DFT results

HSE06 ΔSCF on r2SCAN+rVV10 geometries predicts that a C atom (bonded to 3 H and C; one of 2 alike) of intact adsorbed Ru(EtCp)2 on bare AlN(10-10) (coverage 0.59 per nm²) (remark: not checked against measurements; partly dissociated, with a bond stretched by over 18%) has a core-level C 1s binding-energy shift (relative to C bonded to 3 H and C in gaseous Ru(EtCp)2) of 0.00 eV.

PBEsol ΔSCF on r2SCAN+rVV10 geometries gives a C atom (in C4H12N2Sb; bonded to 3 H and N; one of 4 alike) of the adsorbed product of the step Si-H* + Sb(NMe2)3 → Si-Sb(NMe2)2* + HNMe2 on Si(100)-(2×1) with the dangling bond of every dimer atom saturated by one H (adsorbate coverage of 0.85 per nm²) (remark: not checked against measurements; the product may have lower forms; less sure, as electrons probably drifted into a level that the hole pulls down) a core-level C 1s binding-energy shift (relative to C bonded to 3 H and N in gaseous Sb(NMe2)3) of -0.93 eV.

PBEsol ΔSCF on r2SCAN+rVV10 geometries gives a C atom (bonded to 3 H and C; C-C 1.52 Å) of intact adsorbed Hf(NEtMe)4 on α-cristobalite SiO2(101) with 4.9 F per nm² (coverage 0.61 per nm²) (remark: not checked against measurements) a C 1s binding energy shift relative to C bonded to 3 H and one C in gas-phase Hf(NEtMe)4 of 0.86 eV.

PBEsol ΔSCF on r2SCAN+rVV10 geometries predicts that a C atom (in C4H10O2P; bonded to 2 H, C and P) of reacted BuPO3H2 (split into C4H10O2P (on W) and OH (on W)) on adsorbate-free W(110) (adsorbate coverage of 0.67 per nm²) (remark: not checked against measurements; other products may be lower) has a core-level C 1s binding-energy shift (relative to C bonded to 2 H, C and P in gaseous BuPO3H2, after adding the adsorbate-free surface's work function) of -1.13 eV.

PBEsol ΔSCF on HSE06 geometries predicts that a C atom (bonded to 1 C at 1.64 Å and 3 Si at 1.91 to 1.94 Å; 1.5 Å from the defect's centre; 1.3 Å into the 4H-SiC from the interface at the Si face (0001) of 4H-SiC) at a regular C-C bond with added NH (charge 0; 0.1 Å into the 4H-SiC from the interface at the Si face (0001) of 4H-SiC) in a stack of SiO2/4H-SiC (polar faces, model 4) (remark: atoms' shifts narrowly missed their lab check; one small model of the interface; a bond of the stack has broken; the named bond stays whole, and another breaks) has a C 1s CLS vs. the mean BE inside defect-free 4H-SiC of 0.61 eV, an initial-state part of ΔEB(C 1s) w.r.t. the mean EB of interior sites in 4H-SiC with the defect absent of 0.52 eV and a final-state (FS) part of the carbon 1s photoemission line shift from the interior average of the 4H-SiC in the absence of the defect of 0.09 eV.

PBEsol ΔSCF on r2SCAN+rVV10 geometries gives a C atom (in C5H7O2; bonded to 3 H and C; one of 2 alike) of reacted acetylacetone (enol) (split into C5H7O2 (on N and Si) and H (on N)) on clean (0001) surface of β-Si3N4 (adsorbate coverage of 0.67 per nm²) (remark: not checked against measurements; the surface is metastable, as it has a lower form; other products may be lower) a ΔBE(C 1s) relative to the C bonded to 3 H and C in gaseous acacH, average of 2 such atoms of -0.93 eV.

RPBE ΔSCF on r2SCAN+rVV10 geometries predicts that a C atom (in C4H12NSi; bonded to N and 3 C) of the adsorbed product of the step SiH2(NHtBu)2 → SiH2(NHtBu)* + NHtBu* on bare TiN(100) (coverage 0.86 per nm²) (remark: not checked against measurements; the program warned about the relaxation's electronic state; the product may have lower forms; the hole is probably overscreened in this small cell) has a core-level C 1s binding-energy shift (relative to C bonded to N and 3 C in gaseous SiH2(NHtBu)2, after adding the adsorbate-free surface's work function) of -1.10 eV.

r2SCAN ΔSCF on r2SCAN+rVV10 geometries predicts that a C atom (in C8H26N4Zr; bonded to 3 H and N; one of 8 alike) of reacted Zr(NMe2)4 (turned into C8H26N4Zr (with H2 from the slab, on O)) on hydroxyl-covered monoclinic HfO2(001) with a bridging OH density of 7.6 × 10¹⁴ cm⁻² (adsorbate coverage of 0.95 per nm²) (remark: not checked against measurements; other products may be lower) has a C 1s CLS relative to gas-phase Zr(NMe2)4 reference (C bonded to 3 H and N, mean over 8 atoms) of 0.39 eV, an initial-state part of the C 1s shift (relative to C bonded to 3 H and N in gaseous Zr(NMe2)4, a mean over 8 such atoms) of 1.18 eV and a core-hole screening (final-state) term of the C 1s binding energy shift w.r.t. C with 3 H and one N neighbors in gas-phase TDMAZ, a mean over 8 such atoms of -0.79 eV.

RPBE ΔSCF on r2SCAN+rVV10 geometries predicts that a C atom (in C5H4; bonded to 2 C, and to 2 Cu of the surface) of the adsorbed product of the step C5H5* → C5H4* + H* (earlier: Cp is adsorbed alone) on bare Cu(111) (coverage 1.14 per nm²) (remark: not checked against measurements; the product may have lower forms) has a core-level C 1s binding-energy shift (relative to C bonded to H and 2 C in gaseous CpH, C-C 1.35 to 1.46 Å, after adding the adsorbate-free surface's work function) of -2.48 eV.

PBEsol ΔSCF on r2SCAN+rVV10 geometries predicts that a C atom (bonded to 3 H and N; one of 6 alike) of intact adsorbed HfCp(NMe2)3 on bare Ru(0001) (coverage 0.99 per nm²) (remark: not checked against measurements) has a ΔBE(C 1s) vs. C bonded to 3 H and N in HfCp(NMe2)3(g) (adsorbate-free surface work function added) of -0.09 eV.

PBEsol ΔSCF on r2SCAN+rVV10 geometries gives a C atom (in C7H12HfNO; bonded to H, 2 C and Hf; one of 5 alike) of the adsorbed product of the step O-Hf(C5H5)(NMe2)2* + H2O → O-Hf(C5H5)(NMe2)(OH)* + HNMe2 (earlier: HfCp(NMe2)3 binds at O-H and loses NMe2 as HNMe2) on hydroxylated (0001) surface of hexagonal La2O3 with 10.0 OH groups per nm² (adsorbate coverage of 0.83 per nm²) (remark: not checked against measurements; one of several forms of this termination; the surface is metastable, as it has a lower form; the product may have lower forms; a little less sure, as it converged slowly) a C 1s core-level shift (CLS) referenced to the C atom with H, 2 C and Hf neighbors in an isolated HfCp(NMe2)3 molecule of -1.56 eV.

PBEsol ΔSCF on r2SCAN+rVV10 geometries gives a C atom (in CH3; bonded to 3 H, and to 3 Ta of the surface) of the adsorbed product of the step GaMe3 → GaMe2* + Me* on adsorbate-free Ta(110) (adsorbate coverage of 0.81 per nm²) (remark: not checked against measurements; the product may have lower forms) a work-function-corrected C 1s BE shift (adsorbate-free surface Φ added) relative to C coordinated to 3 H and one Ga in trimethylgallium (TMG) vapor of -0.48 eV.